Task: estimate the optB88-vdW result for the ordered CdSe0.5Te0.5(11-20) surface [R3m] (slab thickness = 4.5 Å) (remark: doubtful: it includes the strain energy of another functional's geometry).
Answer: E_surf 0.35 J/m²

Task: estimate the SevenNet-l3i5 (machine-learned potential) result for the (110) surface of Fe2CoCu [Pmmm] (4.2 Å film).
Answer: E_surf 1.67 J/m²

Q: What does DFT (PBE) give for the ordered KBa1.5Sr1.5(11-20) surface [R3m] (slab thickness = 3.5 Å)?
A: The E_surf is 0.28 J/m².

Q: What does r2SCAN meta-GGA give for the ordered Ga0.5Al0.5P(11-20) surface [P3m1] (slab thickness = 5.8 Å)?
A: The E_surf is 0.94 J/m².